Task: estimate the r2SCAN+rVV10 result for Si(111)-H surface (one H on each top Si atom) at an adsorbed HCl coverage of 5.2 per nm² (surface unit cell of 1.15 nm²) (remark: a rebuilt layer, which a real surface needn't reach; this method missed its lab check on level shifts).
Answer: modification-induced vacuum level shift, measured against the potential deep inside the slab 0.63 eV

Q: What does r2SCAN+rVV10 give for hydroxylated monoclinic HfO2(001), with 7.6 bridging OH per nm², after adsorbing 3.8 HCl per nm² (1.05 nm² cell)?
A: The modification-induced vacuum level shift, measured against the potential deep inside the slab is 1.19 eV.

Task: estimate the r2SCAN+rVV10 result for the otherwise clean, siloxane-terminated (0001) surface of α-quartz SiO2 at an adsorbed HF coverage of 4.9 nm⁻² (surface unit cell of 1.44 nm²) (remark: a rebuilt layer, which a real surface needn't reach).
Answer: modification-induced vacuum level shift, measured against the potential deep inside the slab -0.05 eV

Task: estimate the r2SCAN+rVV10 result for the initially bare amorphous Al2O3 surface after substitution of 2 Cl for each of 5.4 O atoms per nm² (surface unit cell of 1.11 nm²) (remark: a rebuilt layer, which a real surface needn't reach; one patch of a glass that a learned potential made).
Answer: modification-induced vacuum level shift, measured against the potential deep inside the slab 1.25 eV